Compound & Symmetry & Functional & Result \\
\hline
La$_{6}$Co$_{2}$Al & Immm, no. 71 & r²SCAN & states at the Fermi level 0.88 per eV per atom \\
La$_{6}$SbAs$_{2}$P$_{3}$ & C2/m, no. 12 & r2SCAN+rVV10 & plasma frequency 0.67 eV; rms Fermi velocity 3.54 ×10⁵ m/s; resistivity times mean free path 411 ×10⁻¹⁶ Ω m²; lowest plasma frequency 0.61 eV; highest plasma frequency 0.74 eV; resistivity times mean free path along best axis 332 ×10⁻¹⁶ Ω m² \\
LiSr$_{2}$AlSi$_{2}$ & Ibam, no. 72 & HSE & computed band gap 0.00 eV \\
potassium zinc neptunium oxide (KZnNpO5) & C2/c, monoclinic & r2SCAN shifted to the HSE06 gap with spin–orbit coupling & computed onset above band gap 0.12 eV; onset of direct absorption at 10 per μm 3.75 eV; direct absorption at 589 nm 0.00 per μm; efficiency of an ideal solar cell 0.5 μm thick by direct absorption 9.6 % \\
CaAl$_{2}$Si$_{3}$O$_{10}$ & Cc, no. 9 & r²SCAN & gap slope with pressure 112 meV/GPa; computed gap slope with log volume -4.20 eV; computed least direct gap slope with log volume -4.11 eV; hydrostatic bulk modulus 37.5 GPa \\
CuCr$_{3}$O$_{8}$ & C2/m, no. 12 & r2SCAN+U & electron density of states mass 4.9 m_e; effective density of conduction states at 300 K 2.7e+20 per cm³; distance to the next conduction band of its spin 0.07 eV; distance to the conduction bottom of the other spin 0.30 eV; hole mass 2.5 m_e; hole density of states mass 2.5 m_e \\
Ca$_{2}$AuP & Amm2, no. 38 & r²SCAN & field gradient Vzz (P) -4.38 ×10²¹ V/m²; field gradient's asymmetry (P) 0.15 \\
C36 HfFe$_{2}$ & P6$_{3}$/mmc, no. 194 & r²SCAN & volume 14.5 Å³ per atom \\